DFT results

cubic TiC (space group Fm-3m), tungsten atom occupying a titanium lattice site (WTi) by r2SCAN meta-GGA (remark: not checked against measurements) -> solution energy of W relative to bulk W and bulk Ti 1.01 eV
pristine Ru(0001), Cl atom (bonded to Mo, and to Ru of the surface; one of 2 alike) of intact adsorbed MoCl5, adsorption density 0.99 nm⁻² by RPBE ΔSCF on r²SCAN+rVV10 geometries (remark: its lab check passed, but had no case like this) -> Cl 2p3/2 XPS peak position on a Fermi-referenced binding-energy scale calibrated with one measured line 198.69 eV
missing Si atom near the interface of SiO2 with Si(001) (model 3), 4.8 Å from interface 2 into the Si, bonded to 4 Si atoms by TASK (remark: one site in one model; a nearby site is lower; a lower state of another sort isn't counted; the defect moves or rebonds away from this site; the carrier is trapped on other atoms nearby; not converged with the cell's size; the same calculation in HSE06 missed its lab check) -> defect effective U parameter centered on charge state -1 0.94 eV
the gas-phase reaction MoO2Br2 + Si(NH2)(OSiH3)3 → MoO(NHSi(OSiH3)3)(OH)Br2, second reactant: a molecular model of an amino group on oxide; surface modeled: silicon oxynitride by ωB97X-D3(BJ) (remark: the new group bends back onto the metal, which a surface may not allow) -> ΔS_r(T = 298 K, P = 1 bar) -223.2 J/(mol K), zero-point energy correction to the reaction enthalpy 5.2 kJ mol⁻¹
P21/c ZrO2 with 12.5% of the cations replaced by Y, charge-balanced by O vacancies at 3.12% site concentration, lattice-matched to the polar phase's (111) plane under +2% biaxial strain, own minimum-energy orientation, cation disorder from a single Zr28Y4O62 SQS by DFT (PBEsol) (remark: not checked against measurements) -> mean strain-clamped static permittivity, electronic plus ionic 21.4, zero-frequency out-of-plane permittivity, strain-clamped, with long axis roughly 55° and twofold axis roughly 55° from the film normal and the normal in the obtuse monoclinic angle 21.6, average high-frequency dielectric constant ε_∞ 5.25, smallest principal static relative permittivity, strain-clamped 18.5, intermediate principal component of the static permittivity tensor (clamped) 22.1, largest principal static relative permittivity ε^S 23.6
TaO + Cl⁺ + 2e⁻ channel in the electron ionization of gas-phase TaOCl by PBE0-D3(BJ)//ωB97X-D3(BJ) (remark: not checked against measurements; a ground state's spin is unsure; lacks the spin-orbit correction) -> thermochemical reaction threshold ΔE(0 K) 17.61 eV
cubic Nb (space group Im-3m), substitutional germanium (GeNb) by DFT (PBEsol) (remark: this method missed its lab check) -> defect relaxation volume -3.6 Å^3
monoclinic InGaZnO4 (space group P2/m), manganese atom occupying a gallium lattice site (MnGa), Ga and Zn ordered in rows, charge 0, spin 2, about Cs symmetry, nucleus: Zn with 4 O at 1.97 to 2.03 Å, 3.13 Å from the atom with the most spin, mean of 2 alike by PBEsol on HSE06 geometries (remark: the isotropic part lacks core polarization) -> a_iso(⁶⁷Zn) 2.92 MHz, b(⁶⁷Zn) (hyperfine convention A∥ = a + 2b) 0.17 MHz
gas-phase reaction TiCp2Cl2 + H2 → TiCp2HCl + HCl by ωB97M-V//PBE0-D3(BJ) (remark: not checked against measurements) -> reaction enthalpy ΔH_r at T = 298 K 95.9 kJ mol⁻¹, reaction Gibbs free energy at 298 K and 1 bar 86 kJ mol⁻¹, reaction Gibbs free energy at 500 K and 1 bar 79 kJ mol⁻¹, reaction Gibbs free energy at 700 K and 1 bar 74 kJ mol⁻¹
gaseous WF6(NHMe2), name: (dimethylamine)hexafluorotungsten by B2GP-PLYP-D3(BJ)//ωB97X-D3(BJ) (remark: not checked against measurements) -> ionisation energy (vertical) 11.83 eV, AIE (cation is a loosely bound fragment complex) 8.55 eV, electron affinity at the fixed neutral geometry 1.52 eV, adiabatic electron affinity for forming the anion as weakly bound fragments 2.60 eV, vertical detachment energy (VDE) of the anion as a loosely bound fragment complex 3.71 eV
gas-phase ion-pair formation e⁻ + B(O)Me → BO⁻ + CH3⁺ + e⁻ by ωB97M-V//ωB97X-D3(BJ) (remark: not checked against measurements) -> thermochemical reaction threshold ΔE(0 K) 12.09 eV
an adlayer of atomic H on Al/Ru-terminated RuAl(110), 1.01 nm² cell by rev-vdW-DF2 -> Φ(θ = 15.8 nm⁻²) 5.11 eV, mean net charge per adsorbate from Bader analysis, coverage 15.8 per nm² -0.36 e, Φ(θ = 17.8 nm⁻²) 5.12 eV, mean net charge per adsorbate from Bader analysis, coverage 17.8 per nm² -0.28 e, Φ(θ = 21.7 nm⁻²) 4.97 eV, mean net charge per adsorbate from Bader analysis, coverage 21.7 per nm² -0.21 e
amorphous Al2O3 with 7.2 OH per nm², C atom (bonded to H and 2 N; one of 2 alike) of intact adsorbed 1,2,4-triazole, coverage 0.90 per nm² by r²SCAN on r²SCAN+rVV10 geometries (remark: one small patch, and a learned potential made the glass; the surface is metastable, as it has a lower form; less sure, as electrons probably drifted into a level that the hole pulls down) -> net Bader charge of the core-ionized carbon atom, core-hole charge included -0.20 e, ΔN_Bader of the adsorbate (core-hole state minus ground state, overestimates charge transfer) 0.14
CCC* + C* formation from the star isomer of C4* on the Si-terminated (111) surface of CoSi2, star-C4: three bare carbon atoms around a fourth by harmonic transition-state theory on r²SCAN+rVV10//rev-vdW-DF2 (remark: the same calculation in rev-vdW-DF2 missed its lab check on barriers; the surface itself rearranges) -> base-10 logarithm of the forward reaction rate constant in s⁻¹ at 200 °C -1.0, base-10 logarithm of the forward reaction rate constant in s⁻¹ at 300 °C 1.5, base-10 logarithm of the forward reaction rate constant in s⁻¹ at 400 °C 3.3
bare W(100), one impact of a neutral 15 eV He atom, incident along the normal, on a line that passes 1.65 Å from W at the top and 1.80 Å from W at the top, slab at 0 K, depths below the host's highest atom, negative above it by r²SCAN molecular dynamics (remark: one trajectory, not a mean) -> kinetic energy of the target slab 16.2 fs into the simulation 0.35 eV, kinetic energy of the target slab 18.8 fs into the simulation 0.95 eV, kinetic energy of the target slab 25.7 fs into the simulation 1.53 eV, kinetic energy of the target slab 28.4 fs into the simulation 1.49 eV, kinetic energy of the target slab 31.1 fs into the simulation 1.42 eV, kinetic energy of the target slab 36.2 fs into the simulation 1.22 eV
amorphous SiO2, reaction Si-O + HCl → Si-Cl + H-O of one molecule with one Si-O bond, at one 1.63 Å bond picked for a low transition state, with the attacked Si bonded to 4 O, and the leaving O to 2 Si at an angle of 122° to the bond, before the molecule comes by r²SCAN+rVV10 (remark: a learned potential made the glass) -> Bader charge on the attacked Si atom 3.25 e, QTAIM charge of the leaving O atom -1.62 e